{"formula": "orthorhombic-I hafnium(IV) oxide", "case": "Sc_{Hf} center", "xc": "r2SCAN with HSE06 band edges", "(0/-1) acceptor level above the valence band [eV]": 0.97, "(0/-1) acceptor level below the conduction band [eV]": 5.00}
{"formula": "cubic boron monoarsenide", "case": "C_{As}-Va_{B} pair", "xc": "r2SCAN", "pair binding energy for (C_{As}–Va_{B})[-1] formed from C_{As}[-1] + Va_{B}[0] (isolated defects minus complex) [eV]": 0.40, "pair binding energy for (C_{As}–Va_{B})[-2] formed from C_{As}[-1] + Va_{B}[-1] (isolated defects minus complex) [eV]": 0.06, "pair binding energy for (C_{As}–Va_{B})[-3] formed from C_{As}[-1] + Va_{B}[-2] (isolated defects minus complex) [eV]": -0.36}
{"formula": "Na3GaS3", "sg": "P21/c, monoclinic", "case": "(001) surface, terminated by S over Na, from the bulk band edges", "xc": "HSE06", "ionization energy [eV]": 5.78}
{"formula": "chromium(IV) oxide (CrO2)", "sg": "Pnma, orthorhombic", "case": "(101) surface, terminated by O over O and CrO", "xc": "r2SCAN", "surface formation energy [J/m²]": 0.78}